Calculated properties

compound, symmetry, case, theory, remark, result
HCOOH* → COOH* + H* on Ru(10-15) with 1.2 chd per nm², -, "1.69 nm² cell, chd: 1,3-cyclohexadiene", harmonic transition-state theory on r2SCAN+rVV10//rev-vdW-DF2, the same calculation in rev-vdW-DF2 missed its lab check on clean surfaces' barriers; the saddle is mainly another motion than the bond's breaking, "log10 of the forward rate constant in s⁻¹ (200 °C) 11.4; log10 of the forward rate constant in s⁻¹ (300 °C) 11.7; log10 of the forward rate constant in s⁻¹ (400 °C) 11.9; log10 of the backward rate constant in s⁻¹ (300 °C, per site at unit coverages) 4.5"
amorphous In-Zn-O with In:Zn = 5:1, -, "O atom (bonded to 3 In at 2.05 to 2.06 Å), defect-free quenched configuration #5", DFT-r2SCAN, such values missed their lab check; a learned potential made the glass, quadrupole coupling C_Q of ¹⁷O 5.30 MHz; field-gradient asymmetry η 0.17
α-quartz SiO2, P3221, "(Ga_{Si}–B_{Si}) defect complex, ground-state configuration in each charge state", DFT-r2SCAN, the pair may not be bound; not checked against measurements, transition level above valence band (-1/-2) 2.81 eV; pressure coefficient of the transition level's height above the valence band (-1/-2) -10 meV/GPa; pressure coefficient of the transition level's depth below the conduction band (-1/-2) 103 meV/GPa
amorphous Ga-Zn-O with Ga:Zn = 1:1, -, "Ga atom (bonded to 4 O and 1 H; to 4 O without the defect; 1.86 Å from the defect) at an O vacancy with one H 2.4 Å away (charge -1; as H on metal; the missing O was bonded to 1 Ga and 2 Zn; the metals nearest to the vacant site are Ga at 1.4 Å, Zn at 1.6 Å, Zn at 1.7 Å, Ga at 3.3 Å and Ga at 3.4 Å)", DFT-r2SCAN, such values missed their lab check; a learned potential made the glass; metals trap two of the electrons, quadrupole coupling C_Q of ⁷¹Ga -21.6 MHz; field-gradient asymmetry η 0.71
one adsorbed F atom on an W(211) substrate, -, -, DFT-PBEsol, -, distance to the nearest W atom (at its lowest site) 2.08 Å; height above the clean surface's outermost atom (at its lowest site) 1.63 Å; Bader charge (at its lowest site) -0.70 e; magnitude of its Hirshfeld spin moment (at its lowest site) 0.00 μB
NiSi, Pnma, La_{Ni}, DFT-r2SCAN, -, Bader charge of La 1.17 e; magnetic moment of La 0 μB; relaxation volume 27.8 Å³; shortest La-Ni distance 2.60 Å; shortest La-Si distance 2.75 Å
an extra F atom in amorphous Ta50Si20N30, -, mean over cells, r2SCAN on a learned potential's geometries, "a learned potential made the glass; too high, as those sites weren't relaxed in DFT", median energy of its other sites above the most stable 2.46 eV
CH3CH2I* → C2H5* + I* on Rh(111) already carrying 6.0 × 10¹⁴ Cl adatoms/cm², -, 1.01 nm² of surface per periodic cell, harmonic transition-state theory on r2SCAN+rVV10//rev-vdW-DF2, the same calculation in rev-vdW-DF2 missed its lab check on clean surfaces' barriers; any barrier to entering the layer is left out; the slab's lower magnetic state isn't used, "log10 of the reaction probability per collision from the gas (300 °C, if the layer doesn't block it) -2.0"
bilayer of H-WSTe (S-W-Te from the bottom) in AbA AcA stacking, -, "stacking order: bottom → top, anions: uppercase", rev-vdW-DF2, "not checked against measurements; rough, as the gap is nearly or fully closed", electrostatic potential step (vacuum above minus below) 2648.4 mV
InGaZnO4 (amorphous), -, "O atom (bonded to 3 In and 1 Ga; 3.61 Å from the defect) at an O vacancy with one H 2.3 Å away (charge -1; as H on metal; the missing O was bonded to 3 In and 1 Ga; the metals nearest to the vacant site are In at 1.9 Å, In at 1.9 Å, Ga at 2.1 Å, In at 2.6 Å and Ga at 3.6 Å)", DFT-r2SCAN, "not checked against measurements; a learned potential made the glass; it may ionize in a larger cell; metals trap two of the electrons, and in HSE06 such forms are almost never as stable as charge +1; without the cell's charged background, about 0.2 eV higher per unit of positive charge; with the core hole its sign may differ", initial-state O 1s binding-energy shift (relative to its element's mean in the defect-free film) 0.23 eV; initial-state O 1s binding-energy shift (relative to the same atom without the defect) -0.14 eV
clean Ge(100)-p(2×2) surface with asymmetric dimers, -, "C atom (bonded to 2 O and C, and to Ge of the surface) of intact adsorbed CF3COOH, surface coverage 0.78 nm⁻²", r2SCAN ΔSCF on r2SCAN+rVV10 geometries, not checked against measurements, core-level C 1s binding-energy shift (relative to C bonded to 2 O and C in gaseous CF3COOH) -4.85 eV; initial-state part of the C 1s shift (relative to C bonded to 2 O and C in gaseous CF3COOH) -1.27 eV; final-state (screening) part of the C 1s shift (relative to C bonded to 2 O and C in gaseous CF3COOH) -3.58 eV
bare m-HfO2(-111), -, "band of the antisymmetric Hf-O stretch of O bonded to four Hf (mixed with the antisymmetric Hf-O stretch of O bonded to three Hf; one mode per cell) at the reacting site after the step HfCl4 → HfCl3* + Cl*, cell covering 1.3 square nanometres", r2SCAN+rVV10, "not checked against measurements; the product may have lower forms; less sure, as it couples to atoms that were held", "infrared intensity (per cell, field normal to the surface) 0.8 km/mol"
ferroelectric Pca2_1 Hf0.5Zr0.5O2(001) film sandwiched between O-terminated RuO2(100) electrodes under short-circuit conditions, -, "8 cation planes thick, ordered alloy, rutile RuO2 strained to fit the film, abrupt single-domain model, polarization counted from cubic fluorite, with 1 O removed for each outermost cation at its top interface, polarized away from the top interface, at the interface that the polarization points away from", r2SCAN+rVV10, not checked against measurements; an electrode reconstructed; the film reconstructed here, areal density of contacts from the film's Zr to the electrode's Ru 6.3 per nm²; shortest length of contacts from the film's Zr to the electrode's Ru 2.82 Å; mean length of contacts from the film's Zr to the electrode's Ru 3.25 Å
aqueous reaction H14F2Si10 (SMILES F[Si]1(F)[SiH]2[SiH2][SiH]3[SiH2][SiH]([SiH2]2)[SiH2][SiH]1[SiH2]3) + HOCl → HCl + H14F2OSi10 (SMILES F[Si]1(F)O[SiH]2[SiH2][SiH]3[SiH2][SiH]([SiH2]2)[SiH2][SiH]1[SiH2]3), -, "1 mol dm⁻³ in pure water, undissociated forms, no explicit solvent", ωB97M-V/SMD//B3LYP-D4, checked against only a few measurements, Gibbs energy of reaction at 25 °C -434.1 kJ/mol; electronic energy of reaction -440.5 kJ/mol
six-coordinate site of α-AlF3(01-12), -, "ligand transfer F* + HI → I* + HF, which hands I to a top Al atom (originally bonded to 6 F), simulation cell with a 1.92 nm² cross-section parallel to the surface", r2SCAN+rVV10, not checked against measurements, "adsorption energy before reaction (negative if bound) -0.84 eV; reaction energy (from the separated reactants to the separated products) 0.51 eV; reaction energy (from the separated reactants to the adsorbed products, before desorption) -1.11 eV; desorption energy of the gaseous product 1.62 eV"
Cu(111) (clean surface), -, "N atom (bonded to 2 C and Ti; N-C 1.45 Å, N-Ti 1.94 Å) of intact adsorbed Ti(NMe2)4, surface coverage 0.67 nm⁻²", r2SCAN ΔSCF on r2SCAN+rVV10 geometries, not checked against measurements, "initial-state part of the N 1s shift (relative to N bonded to 2 C and Ti in gaseous Ti(NMe2)4, after adding the adsorbate-free surface's work function) 1.89 eV"